Computed values

According to DFT-PBEsol, the (111) surface of Ge (9.9 Å film, hydrogen-capped) has a surface energy relative to the bulk and H2 molecules of 0.311 J/m². At the DFT-PBEsol level, the (100) surface of tetragonal ordered Si0.5Ge0.5 [I-4m2] (5.9 Å film, hydrogen-capped) shows a surface energy relative to the bulk and H2 molecules of 0.263 J/m².